First-principles data

At the transition-state theory on r2SCAN+rVV10 level, TaCl5 adsorbed on a full inhibitor layer of butanethiol (bound by BuSH → C4H9S* + ½ H2; 6.1 per nm²) on bare (110) face of tungsten (slab cell with a surface area of 1.48 nm²) (remark: not checked against measurements; with estimated vibrations) shows an activation energy for molecular desorption from the Arrhenius equation at 400 °C of 0.54 eV, a log10 of the pre-exponential factor for molecular desorption in s⁻¹ at 400 °C of 16.7, a log10(k_des/s⁻¹) for molecular desorption at 250 °C of 11.4 and a log10(k_des/s⁻¹) for molecular desorption at 400 °C of 12.6. At the transition-state theory on ωB97M-V//r2SCAN+rVV10 level, bis(tert-butylimido)bis(dimethylamido)molybdenum adsorbed on a-HfO2 with an OH site density of 6.7 sites/nm² (slab cell with a surface area of 2.39 nm²) (remark: not checked against measurements; one patch of a glass that a learned potential made) shows an activation energy for molecular desorption from the Arrhenius equation at 250 °C of 1.73 eV, a log10(k_des/s⁻¹) for molecular desorption at 150 °C of 2.9, a log10(k_des/s⁻¹) for molecular desorption at 250 °C of 6.8, a log10(k_des/s⁻¹) for molecular desorption at 350 °C of 9.5 and a log10(k_des/s⁻¹) for molecular desorption at 450 °C of 11.4. According to transition-state theory on rev-vdW-DF2//r2SCAN+rVV10, tris(cyclopentadienyl)lanthanum adsorbed on a full inhibitor layer of butanethiol (bound by BuSH → C4H9S* + ½ H2; 5.6 per nm²), less one molecule per cell, on clean TiN(100) (slab cell with a surface area of 1.78 nm²) (remark: not checked against measurements; the reference layer relaxed to a lower form; with estimated vibrations) has an activation energy for molecular desorption from the Arrhenius equation at 250 °C of 0.81 eV, a log10(k_des/s⁻¹) for molecular desorption at 150 °C of 8.3, a log10(k_des/s⁻¹) for molecular desorption at 250 °C of 10.2 and a log10(k_des/s⁻¹) for molecular desorption at 350 °C of 11.4. According to transition-state theory on r2SCAN+rVV10, MoCl5 adsorbed on a full inhibitor layer of bis(dimethylamino)dimethylsilane (bound by SiMe2(NMe2)2 → SiC4H12N* + C2H6N*; 1.3 per nm²), less one molecule per cell, on bare c-TaN(100) (distorted) (slab cell with a surface area of 1.54 nm²) (remark: not checked against measurements; its electronic state is in doubt; the ideal slab's distortion is peculiar to this cell; with estimated vibrations) has an activation energy for molecular desorption from the Arrhenius equation at 400 °C of 8.26 eV, a log10 of the pre-exponential factor for molecular desorption in s⁻¹ at 400 °C of 19.6, a log10(k_des/s⁻¹) for molecular desorption at 250 °C of -60.0, a log10(k_des/s⁻¹) for molecular desorption at 400 °C of -42.2 and a log10(k_des/s⁻¹) for molecular desorption at 550 °C of -31.0. At the transition-state theory on optB88-vdW//r2SCAN+rVV10 level, tricarbonyl(trimethylenemethane)ruthenium adsorbed on a full inhibitor layer of (3-aminopropyl)triethoxysilane (bound by APTES → SiC9H22NO3* + ½ H2; 1.3 per nm²), less one molecule per cell, on bare Ru(0001) (1.57 nm² cell) (remark: not checked against measurements; with estimated vibrations) shows an activation energy for molecular desorption from the Arrhenius equation at 250 °C of 0.91 eV, a log10(k_des/s⁻¹) for molecular desorption at 150 °C of 7.3, a log10(k_des/s⁻¹) for molecular desorption at 250 °C of 9.4 and a log10(k_des/s⁻¹) for molecular desorption at 350 °C of 10.8. At the transition-state theory on r2SCAN+rVV10 level, bis(ethylcyclopentadienyl)ruthenium adsorbed on a full inhibitor layer of (dimethylamino)trimethylsilane (bound by SiMe3(NMe2) → SiC3H9* + C2H6N*; 0.7 per nm²) on a-SiO2 in the dried state (surface concentration of free OH: 1.4/nm²) with Si sites that are strained and exposed (slab cell with a surface area of 1.45 nm²) (remark: not checked against measurements; one patch of a glass that a learned potential made; the slab has a lower form; with estimated vibrations) shows an activation energy for molecular desorption from the Arrhenius equation at 250 °C of 0.94 eV, a log10 of the pre-exponential factor for molecular desorption in s⁻¹ at 250 °C of 18.2, a log10(k_des/s⁻¹) for molecular desorption at 150 °C of 7.1, a log10(k_des/s⁻¹) for molecular desorption at 250 °C of 9.2 and a log10(k_des/s⁻¹) for molecular desorption at 350 °C of 10.7. At the transition-state theory on r2SCAN+rVV10 level, MoCl5 adsorbed on a full inhibitor layer of butanethiol (bound by BuSH + OH* → C4H9S* + H2O; 3.8 per nm²) on disordered RuO2 layer on Ru(0001), with 3.8 OH per nm² (a model of ruthenium's native oxide) (1.57 nm² cell) (remark: not checked against measurements; one patch of a glass that a learned potential made; the adsorbed precursor is ionized, so this holds only at about one per cell; with estimated vibrations) shows an activation energy for molecular desorption from the Arrhenius equation at 400 °C of 1.16 eV, a log10 of the pre-exponential factor for molecular desorption in s⁻¹ at 400 °C of 16.8, a log10(k_des/s⁻¹) for molecular desorption at 250 °C of 5.6, a log10(k_des/s⁻¹) for molecular desorption at 400 °C of 8.2 and a log10(k_des/s⁻¹) for molecular desorption at 550 °C of 9.7. According to transition-state theory on r2SCAN+rVV10, bis(acetylacetonato)dicarbonylruthenium adsorbed on a-Si3N4 slab terminated by NH2 (4.3 nm⁻²) and NH (4.3 nm⁻²) (slab cell with a surface area of 2.33 nm²) (remark: not checked against measurements; one patch of a glass that a learned potential made; the slab has a lower form) has an activation energy for molecular desorption from the Arrhenius equation at 250 °C of 0.93 eV, a log10 of the pre-exponential factor for molecular desorption in s⁻¹ at 250 °C of 19.6, a log10(k_des/s⁻¹) for molecular desorption at 150 °C of 8.4, a log10(k_des/s⁻¹) for molecular desorption at 250 °C of 10.6, a log10(k_des/s⁻¹) for molecular desorption at 350 °C of 12.0 and a log10(k_des/s⁻¹) for molecular desorption at 450 °C of 13.0. At the transition-state theory on HSE06-D3(BJ)//r2SCAN+rVV10 level, H2 adsorbed on amorphous WO3 with 4.1 OH per nm² (a model of tungsten's native oxide), carrying the product of MoO2(acac)2 → MoO2(acac)* + acac* (1.46 nm² cell) (remark: not checked against measurements; one patch of a glass that a learned potential made; the precursor's own reaction is doubtful) shows an activation energy for molecular desorption from the Arrhenius equation at 250 °C of 0.00 eV, a log10(k_des/s⁻¹) for molecular desorption at 150 °C of 12.6, a log10(k_des/s⁻¹) for molecular desorption at 250 °C of 12.6, a log10(k_des/s⁻¹) for molecular desorption at 350 °C of 12.6 and a log10(k_des/s⁻¹) for molecular desorption at 450 °C of 12.6. At the transition-state theory on optB88-vdW//r2SCAN+rVV10 level, MoCl5 adsorbed on a full inhibitor layer of (dimethylamino)trimethylsilane (bound by SiMe3(NMe2) → SiC5H14N* + ½ H2; 1.9 per nm²) on bare Ir(111) (1.59 nm² cell) (remark: not checked against measurements; it binds more strongly between the inhibitors; the adsorbed precursor is ionized, so this holds only at about one per cell; with estimated vibrations) shows an activation energy for molecular desorption from the Arrhenius equation at 400 °C of 1.46 eV, a log10(k_des/s⁻¹) for molecular desorption at 250 °C of 2.7, a log10(k_des/s⁻¹) for molecular desorption at 400 °C of 5.9 and a log10(k_des/s⁻¹) for molecular desorption at 550 °C of 7.9. According to transition-state theory on ωB97M-V//r2SCAN+rVV10, MoO2Cl2 adsorbed on a full inhibitor layer of acetic acid (bound by AcOH + OH* → C2H3O2* + H2O; 4.1 per nm²) on a-MoO3 surface (4.1 OH nm⁻²) representing the native oxide of molybdenum (slab cell with a surface area of 1.46 nm²) (remark: not checked against measurements; a structure isn't fully relaxed; one patch of a glass that a learned potential made; the reference layer relaxed to a lower form; with estimated vibrations) has an activation energy for molecular desorption from the Arrhenius equation at 400 °C of 0.72 eV, a log10(k_des/s⁻¹) for molecular desorption at 250 °C of 11.1 and a log10(k_des/s⁻¹) for molecular desorption at 400 °C of 12.7. At the transition-state theory on rev-vdW-DF2//r2SCAN+rVV10 level, dichlorobis(cyclopentadienyl)hafnium adsorbed on bare Co(0001) (0.84 nm² cell) (remark: this method missed its lab check on desorption; crowded by its periodic images; the adsorbed molecule has a nearly broken bond) shows an activation energy for molecular desorption from the Arrhenius equation at 250 °C of 1.73 eV, a log10(k_des/s⁻¹) for molecular desorption at 150 °C of -2.6, a log10(k_des/s⁻¹) for molecular desorption at 250 °C of 1.4, a log10(k_des/s⁻¹) for molecular desorption at 350 °C of 4.1 and a log10(k_des/s⁻¹) for molecular desorption at 450 °C of 6.0. According to transition-state theory on optB88-vdW//r2SCAN+rVV10, dicarbonyl(cyclopentadienyl)cobalt adsorbed on a full inhibitor layer of acetylacetone (enol) (bound by Hacac → C5H7O2* + ½ H2; 2.7 per nm²) on bare Cu(111) (1.48 nm² cell) (remark: not checked against measurements; the inhibitors move aside, over an unknown barrier; with estimated vibrations) has an activation energy for molecular desorption from the Arrhenius equation at 250 °C of 0.49 eV, a log10(k_des/s⁻¹) for molecular desorption at 150 °C of 11.8 and a log10(k_des/s⁻¹) for molecular desorption at 250 °C of 13.0. According to transition-state theory on rev-vdW-DF2//r2SCAN+rVV10, bis(cyclopentadienyl)ruthenium adsorbed on bare W-terminated WC(0001) (slab cell with a surface area of 0.88 nm²) (remark: not checked against measurements; a lower, reacted state exists; the adsorbed molecule has a nearly broken bond) has an activation energy for molecular desorption from the Arrhenius equation at 250 °C of 2.23 eV, a log10(k_des/s⁻¹) for molecular desorption at 150 °C of -8.0, a log10(k_des/s⁻¹) for molecular desorption at 250 °C of -2.9, a log10(k_des/s⁻¹) for molecular desorption at 350 °C of 0.5 and a log10(k_des/s⁻¹) for molecular desorption at 450 °C of 3.0. According to transition-state theory on r2SCAN+rVV10, MoCl5 adsorbed on a full inhibitor layer of (dimethylamino)trimethylsilane (bound by SiMe3(NMe2) → SiC5H14N* + H*; 2.7 per nm²) on bare CoSi2(111), ending in a Si-Co-Si trilayer (1.10 nm² cell) (remark: not checked against measurements; the adsorbed precursor is ionized, so this holds only at about one per cell; with estimated vibrations) has an activation energy for molecular desorption from the Arrhenius equation at 400 °C of 0.99 eV, a log10 of the pre-exponential factor for molecular desorption in s⁻¹ at 400 °C of 16.8, a log10(k_des/s⁻¹) for molecular desorption at 250 °C of 7.3, a log10(k_des/s⁻¹) for molecular desorption at 400 °C of 9.4 and a log10(k_des/s⁻¹) for molecular desorption at 550 °C of 10.8. At the transition-state theory on optB88-vdW//r2SCAN+rVV10 level, tricarbonyl(trimethylenemethane)ruthenium adsorbed on a full inhibitor layer of aniline (bound by aniline + OH* → C6H6N* + H2O; 4.3 per nm²), less one molecule per cell, on a-InGaZnO4 with an OH site density of 6.9 sites/nm² (slab cell with a surface area of 1.16 nm²) (remark: not checked against measurements; one patch of a glass that a learned potential made; the slab has a lower form; with estimated vibrations) shows an activation energy for molecular desorption from the Arrhenius equation at 250 °C of 0.79 eV, a log10(k_des/s⁻¹) for molecular desorption at 150 °C of 8.2, a log10(k_des/s⁻¹) for molecular desorption at 250 °C of 10.0 and a log10(k_des/s⁻¹) for molecular desorption at 350 °C of 11.2.